formula, symmetry, method, result
La2SrTe4, "I-42d, No. 122", r²SCAN+rVV10, bulk over shear modulus 1.78; longitudinal sound speed 3.67 km/s; transverse sound speed 2.08 km/s; mean sound speed 2.31 km/s; Debye temperature 215 K; minimum lattice thermal conductivity 0.42 W/(m K)
C8H10FNO4, "C2, No. 5", r²SCAN+rVV10, hole mass (along b) 1.1 m_e; hole mass (along c) 48 m_e
ScZr2Zn6, P6/mmm, DFT-r2SCAN, unscreened plasma energy of free electrons 4.02 eV; least unscreened plasma energy over polarisations 3.57 eV; lowest plasmon 15.04 eV; plasmonic quality −ε1/ε2 at 633 nm 0.17; sunlight absorbed by an opaque piece 46 %; daylight through a 10 nm film 36 %
Ca2MgPt4Al3, P-4m2, DFT-r2SCAN, theoretical band gap 0.0 eV
C24H16Cl2Cu2N2O2, "P-1, No. 2", r²SCAN+rVV10, elastic constant (C11) 27.4 GPa; elastic constant (C12) 8.3 GPa; elastic constant (C13) 13.3 GPa; elastic constant (C22) 40.7 GPa; elastic constant (C23) 18.0 GPa; elastic constant (C33) 40.0 GPa
F2Li5O8P2V, "P21/c, No. 14", r²SCAN+U shifted to the HSE06 gap, onset of direct absorption at 1 per μm 5.21 eV; theoretical onset above band gap 1.60 eV; onset of direct absorption at 10 per μm 5.27 eV; direct absorption at 589 nm 0.00 per μm; efficiency of an ideal solar cell 0.5 μm thick by direct absorption 0.1 %
Co3Ni2O8, "P-1, No. 2", r²SCAN+U, "electrons per atom (filled shells, Ni 3d) 8.1; band centre from the Fermi level (filled shells, Ni 3d) -3.27 eV; electrons per atom (filled shells, Co 3d) 7.0; band centre from the Fermi level (filled shells, Co 3d) -2.97 eV; electrons per atom (filled shells, O 2p) 4.9; band centre from the Fermi level (filled shells, O 2p) -3.63 eV"
O12S3Ti2, "P-1, No. 2", r²SCAN+U, mean Bader basin volume (Ti) 8.2 Å³; mean Bader basin volume (S) 3.4 Å³; mean Bader basin volume (O) 15.9 Å³